Simulation summary

| Crystal | Space group | Case | Functional | Result |
|---|---|---|---|---|
| Ag1 Cu3 Hf4 In4 Mg4 | P-43m | - | r2SCAN meta-GGA | volume 19 Å³ per atom |
| Zr8Au2GaPd | P422 | - | r2SCAN meta-GGA | volume 21 Å³ per atom |
| orthorhombic cesium lead tribromide | Pnma | -2% [001] uniaxial strain | DD-r²SCANH | calculated smallest direct gap 4.750 eV |
| Al8 Cu1 Gd2 Ge4 Pt1 | C2/m | - | DFT (PBEsol) | lattice constant a 20.67 Å; lattice constant b 4.135 Å; lattice constant c 7.155 Å; density 5.903 g/cm³; mean distance to the nearest neighbour 2.559 Å; β of the conventional cell 96.68 ° |